DFT results

Crystal & Space group & Case & Functional & Result \\
\hline
LiAsTeO$_6$ & No. 163 & temperature: 300 & Boltzmann equation in the hybrid HSE06 & avg. phonon linewidth/frequency (300 K, BTE, HSE06) 15.98 % \\
CuHgSI & No. 33 & temperature: 300 & Boltzmann equation in the hybrid HSE06 & avg. phonon linewidth/frequency (300 K, BTE, HSE06) 11.83 % \\
aluminum chromium tungsten oxide AlCrW$_2$O$_8$ & No. 8 & temperature: 300 & Boltzmann equation in the hybrid HSE06 & avg. phonon linewidth/frequency (300 K, BTE, HSE06) 0.83 %; off-diagonal fraction κ$_{OD}$/κ$_L$ at room temperature from phonon Boltzmann transport at the HSE06 level 1.17 % \\
spinel nickel orthogermanate & - & temperature: 300 & Boltzmann equation in the hybrid HSE06 & avg. phonon linewidth/frequency (300 K, BTE, HSE06) 1.10 %; off-diagonal fraction κ$_{OD}$/κ$_L$ at room temperature from phonon Boltzmann transport at the HSE06 level 2.00 % \\